DFT results

1. AsP3Se6 (Cm): r2SCAN+D3(BJ) (remark: doubtful: the cell and its end members may not have kept one structure) enthalpy of mixing ΔH_mix from the C2/m end members P2Se3 and As2Se3 5.503 meV atom⁻¹
2. GeSiC3 (Imm2): r2SCAN ΔH_f 0.49 eV per atom
3. β-ZnP2 (P21/c): r2SCAN+D3(BJ)-ATM+SOC ΔH_f -0.32 eV per atom [experiment: ZnP2 (phase not stated): formation enthalpy = -101.7 kJ/mol (298 K, relative to white phosphorus)]
4. AlB2P2As (C2), (100) facet, 5.1 Å thick film: PBEsol calculated band gap 0.00 eV
5. orthorhombic perovskite CaCrO3, (001) facet, 7.8 Å thick film: r2SCAN (remark: not the ground state) mean nearest-neighbor separation 1.923 Å, film thickness (nucleus to nucleus) 7.280 Å, shortest interatomic distance d_min 1.684 Å
6. Co2Ga2Sn (P-3m1), (0001) facet, 14.6 Å thick film: PBEsol DOS near E_F (about ±0.2 eV) 0.756 states/eV per atom
7. LiBaBi (P63/mmc), (11-20) surface, 12.4 Å film: PBEsol E_vac − E_CBM 2.97 eV
8. ZnCuS2 (P-4m2): M11-L (remark: doubtful: the average over energy may be far from the value at the Fermi level itself, and can even change the other way) DOS near E_F (about ±0.4 eV) 0.582 states/eV per atom
9. LiZrRhPb (F-43m), (110) facet, 13.7 Å thick film: r2SCAN+SOC E_vac − E_F 3.16 eV
10. YPd2Si2 (I4/mmm), (100) facet, 12.3 Å thick film: PBEsol E_vac − E_F 4.38 eV
11. ZrTiPt2Si2 (R3m), neutral V_Pt center (next to 4 Si, 3 Ti and 1 Zr), 24-site supercell: r2SCAN average outward movement of the atoms coordinating the defect site -0.115 Å, maximum host-atom displacement Δr_max 0.290 Å
12. TiBi4 (C2/c): PET-MAD-S 1.6 (machine-learned potential) ΔH_f -0.01 eV per atom
13. RuNi8 (I4/mmm): PET-OMat-S (machine-learned potential) ΔH_f 0.05 eV per atom
14. ZnSnO3 (R3m), sheet, 3 layers: optPBE-vdW cleaving energy 0.46 J m⁻²
15. MnNiSTe (R3m), nanosheet, layer number N = 1: rVV10 cleaving energy 0.48 J m⁻²
16. HfTiTe4 (P2/m): LDA (remark: doubtful) DOS near E_F (about ±0.4 eV) 0.440 states/eV per atom
17. Pt10NiPd (Cm): EAM (force field) θ_D from the mean sound velocity 244.8 K
18. titanium monotelluride (TiTe) (Pnma), (110) facet, 9.7 Å thick film: LDA E_vac − E_F 4.38 eV
19. Y2HfN3 (I4/mmm): PBEsol B_0 200 GPa
20. VPd2NiGe2 (P-4m2), neutral Vac_V center, 24-site supercell: r2SCAN average outward movement of the atoms coordinating the defect site -0.113 Å, maximum host-atom displacement Δr_max 0.154 Å
21. NbMo3 (Fm-3m), (110) facet, 4.5 Å thick film: r2SCAN surface energy γ 2.84 J m⁻²
22. CN (Pnnm): GW (G₀W₀@PBEsol) calculated widest DOS gap near the Fermi level E_F 5.552 eV, calculated HOMO-LUMO gap 5.552 eV
23. Li2ZnGeSe4 (Pc): vdW-DF3-opt1 calculated widest DOS gap near the Fermi level E_F 1.813 eV, calculated HOMO-LUMO gap 1.813 eV [experiment: band gap = 2.5 eV (monoclinic, approximate value)]
24. Ti4PtZn, slab model of the (101) surface, thickness ≈ 9 Å, Nb substituted for the outermost Ti: HSE06 E_vac − E_F 3.57 eV